First-principles data

cubic ThO₂; HSE; calculated least direct gap: 6.22 eV; vs experiment: band gap = 5.75 eV
Na3As-type Li₃P; HSE; calculated least direct gap: 2.82 eV
M-fergusonite SmTaO₄; HSE (remark: 4f levels left out); calculated least direct gap: 5.89 eV; vs experiment: optical gap = 3.68 eV (diffuse reflectance)
rhombohedral SmSI [R3̄m, rhombohedral]; HSE (remark: 4f levels left out); calculated least direct gap: 3.61 eV